First-principles data

IGZO (InGaZnO4) in P2/m, Sn–F complex (Sn_Ga–F_i), Ga and Zn ordered in rows, charge 0, atom: Sn with 5 O at 2.01 to 2.14 Å and 1 F at 2.03 Å, part of the defect; HSE06 ΔSCF on r2SCAN geometries (remark: such values missed their lab check, which had only other elements); Sn 3d core-level binding energy shift relative to substitutional Sn on the Ga site in charge state +1: -0.59 eV
cassiterite (stannic oxide), Mg dopant on a Sn site (Mg_Sn), charge -2, atom: Sn with 6 O at 2.01 to 2.11 Å, 3.1 Å from the defect; r2SCAN ΔSCF (remark: such values missed their lab check, which had only other elements); ΔBE(Sn 3d) vs. defect-free bulk: -0.96 eV; Sn 3d BE shift due to initial-state effects, relative to the perfect lattice: -0.96 eV; final-state contribution to the Sn 3d core-level shift relative to the perfect crystal: 0.00 eV
silicon (Si), As–Sn complex (As_Si–Sn_Si), charge +1, atom: Sn with 3 Si at 2.53 Å and 1 As at 2.61 Å, part of the defect; r2SCAN ΔSCF (remark: such values missed their lab check, which had only other elements; one k-point can split like atoms by about 0.3 eV); Sn 3d core-level binding energy shift relative to substitutional Sn on the Si site in charge state 0: 0.69 eV; initial-state Sn 3d binding-energy shift with respect to the Sn_Si defect with charge 0: 0.67 eV; final-state contribution to the Sn 3d core-level shift relative to Sn on the Si site in charge state 0: 0.02 eV
cubic indium sesquioxide, Sn–O complex (Sn_In–O_i), charge +1, on the In site with 6 O at 2.13 to 2.23 Å, atom: Sn with 6 O at 2.02 to 2.15 Å, part of the defect; PBEsol ΔSCF on r2SCAN geometries (remark: such values missed their lab check, which had only other elements); Sn 3d core-level binding energy shift relative to substitutional Sn on the In site in charge state +1: -0.03 eV
monoclinic HfO2 in P21/c, Sn on Hf's site next to interstitial N, charge +3, atom: Sn with 6 O at 1.96 to 2.34 Å and 1 N at 2.29 Å, part of the defect; r2SCAN ΔSCF (remark: such values missed their lab check, which had only other elements); Sn 3d core-level binding energy shift relative to substitutional Sn on the Hf site in charge state 0: 0.69 eV; initial-state Sn 3d binding-energy shift with respect to the Sn_Hf defect with charge 0: 0.76 eV; final-state contribution to the Sn 3d core-level shift relative to Sn on the Hf site in charge state 0: -0.07 eV
monoclinic ZrO2 in P21/c, Sn on Zr's site, charge -2, atom: Sn with 7 O at 2.14 to 2.60 Å, part of the defect; HSE06 ΔSCF on r2SCAN geometries (remark: such values missed their lab check, which had only other elements); Sn 3d core-level binding energy shift relative to substitutional Sn on the Zr site in charge state 0: -2.34 eV
α-quartz silicon dioxide in P3_221, Sn–O complex (Sn_Si–O_i), charge 0, atom: Sn with 5 O at 1.92 to 2.39 Å, part of the defect; r2SCAN ΔSCF (remark: such values missed their lab check, which had only other elements); Sn 3d core-level binding energy shift relative to substitutional Sn on the Si site in charge state 0: 0.05 eV; initial-state Sn 3d binding-energy shift with respect to the Sn_Si defect with charge 0: 0.10 eV; final-state contribution to the Sn 3d core-level shift relative to Sn on the Si site in charge state 0: -0.05 eV
germanium (Ge), Si–Sn complex (Si_Ge–Sn_Ge), at the measured lattice, charge 0, atom: Sn with 1 Si at 2.55 Å and 3 Ge at 2.58 Å, part of the defect; r2SCAN ΔSCF (remark: such values missed their lab check, which had only other elements; one k-point can split like atoms by about 0.3 eV); Sn 3d core-level binding energy shift relative to substitutional Sn on the Ge site in charge state 0: 0.00 eV; initial-state Sn 3d binding-energy shift with respect to the Sn_Ge defect with charge 0: -0.01 eV; final-state contribution to the Sn 3d core-level shift relative to Sn on the Ge site in charge state 0: 0.01 eV
amorphous SiO2 on rutile SnO2(101), Sn atom (bonded to 6 O at 2.05 to 2.08 Å; 6.4 Å into the rutile SnO2 from the interface) in a stack; PBEsol ΔSCF on HSE06 geometries (remark: atoms' shifts narrowly missed their lab check; one small model of the interface); core-level Sn 3d binding-energy shift (relative to the mean line inside the rutile SnO2): 0.05 eV; initial-state part of the Sn 3d shift (relative to the mean line inside the rutile SnO2): 0.05 eV; final-state (screening) part of the Sn 3d shift (relative to the mean line inside the rutile SnO2): 0.00 eV